First-principles data

| formula | symmetry | functional | remark | result |
|---|---|---|---|---|
| monoclinic KI3 (potassium iodide) | C2/m, #12 | GGA-PBE | - | ρ_calc 2.92 g/cm^3; E_hull (compound itself excluded from the hull) 4 meV/atom; crystal binding energy relative to isolated atoms 1.96 eV per atom |
| rhombohedral GdO(OH) | R3m, #160 | r2SCAN+rVV10 | - | magnetization M 0.00 μB per atom |
| rhombohedral CsScTe2 (cesium scandium telluride) | R-3m, #166 | r2SCAN+rVV10 | - | ρ_calc 5.07 g/cm^3; E_hull (compound itself excluded from the hull) -34 meV/atom; crystal binding energy relative to isolated atoms 3.98 eV per atom |
| orthorhombic Ti2BrCl3 | Ima2, #46 | r2SCAN+U+rVV10 | - | magnetization M 0.00 μB per atom |
| trigonal CdCoS2 (cadmium cobalt sulfide) | P3m1, #156 | r²SCAN | - | computed Eg^dir 1.40 eV |
| rhombohedral intermetallic Ca2Ag9Al8 | R-3m, #166 | r²SCAN | - | V/N 18.3 Å^3/atom |
| tetragonal intermetallic SrPd2Zn2 | I4/mmm, #139 | r2SCAN+rVV10 | - | magnetization M 0.00 μB per atom |
| tetragonal BaNd2ZnO5 (barium neodymium zinc oxide) | I4/mcm, #140 | GW (G0W0@r2SCAN) | 4f levels left out | computed E_gap 5.18 eV |